Calculated properties

SrSi7N10 [Pc], 600 K
functional: DFT-r2SCAN
lattice thermal conductivity along the a axis: 2.6 W/m·K
b-axis lattice thermal conductivity: 2.6 W/m·K
lattice thermal conductivity along the c axis: 3.3 W/m·K

SiO2 [Cm]
functional: DFT-r2SCAN
ε∞: 1.87
lattice contribution to the permittivity ε_latt: 1.25
index of refraction: 1.37
n_max − n_min: 0.020
reflectivity below the band gap: 0.024
αe: 3.03 Å³ per formula unit
experiment: SiO2 (amorphous): electronic permittivity = 2.25; SiO2 (quartz, P3121): refractive index = 1.544 (optical frequencies), size of the birefringence = 0.009 (amethyst quartz)